Calculated properties

Formula; Symmetry; Case; Functional; Remark; Result
NiCo5Ge3; P63/mcm; at 6 GPa; MS-B86bl; -; total magnetic moment per atom 0.26 Bohr magnetons per atom
RhNiCu3Al5; No. 99; +1% biaxial strain in the (100) plane; SevenNet-0 (machine-learned potential); -; "strain energy 0.553 meV atom⁻¹; average in-plane stress (tensile positive) 0.625 GPa"
ZnIn2Se4; P-42m; -; hybrid DFT (HSE06); -; lowest zone-centre optic mode frequency (negative when imaginary) 59.32 1/cm
VSn4S10; No. 164; -; BEEF-vdW; doubtful: it includes the strain energy of another functional's geometry; E_f -0.47 eV per atom
HfNbSi4C6; No. 8; -; DFT-PBEsol; -; N(E) within ~0.4 eV of E_F 0.297 states/eV per atom
Fe7Co2; No. 164; +1.5% biaxial strain in the (0001) plane; PBEsol+DMFT; -; "long-time d-shell moment in the paramagnet (maximum over sites) 2.086 μ_B; maximum instantaneous local moment of a d shell 2.496 μ_B"
Ta2Ir5RuAl4; No. 139; -; DFT (r2SCAN); -; N(E) within ~0.4 eV of E_F 0.361 states/eV per atom
NaAg2AlCl6; No. 146; -; HSE06+BSE; -; "lowest direct exciton binding energy 0.821 eV; index of refraction at 589 nm (excitons included) 1.908"
Mg2ScZn; I4/mmm; -; PET-OMat-S (machine-learned potential); -; "isotropic shear modulus μ (Hill approximation) 30.77 GPa; Hill-averaged Young's modulus 76.32 GPa; elastic constant C11 92.33 GPa; elastic constant C12 16.64 GPa; elastic constant C13 39.96 GPa; elastic constant C33 63.20 GPa"
C7H6N4Se; P-1; -; DFT (LDA); doubtful: it includes the strain energy of another functional's geometry; E_f 0.06 eV per atom
IrZrTe4; No. 10; -; r2SCAN+rVV10; -; bulk modulus B_0 29 GPa
MnNi14Sn; No. 123; -; hybrid DFT (HSE06); -; "N(E) within ~0.4 eV of E_F 0.385 states/eV per atom; spin polarization around the Fermi energy -41.42 %; maximum site-projected spin moment 4.019 μ_B"